r²SCAN gives 2H-SiC (P63mc) a Debye average elastic wave velocity (v_m) of 8.66 km s⁻¹, a highest acoustic velocity v_max over all propagation directions of 13.35 km s⁻¹, a speed of the slowest acoustic mode in its slowest direction of 7.15 km s⁻¹, an acoustic impedance Z (polycrystal) of 40.0 MRayl and a Cahill minimum thermal conductivity κ_min at 300 K of 1.72 W/mK.